First-principles data

theta-Al2O3, V_Al, charge -1, spin 1, on the Al site with 4 O at a mean 1.77 Å, about C2h symmetry, nucleus: Al with 4 O at 1.74 to 1.81 Å, 3.36 Å from the atom with the most spin, mean of 4 alike by PBEsol on HSE06 geometries (remark: the isotropic part lacks core polarization) → isotropic component of the aluminum-27 hyperfine interaction -1.18 MHz, ²⁷Al anisotropic hyperfine constant b (A∥ = a + 2b) 0.16 MHz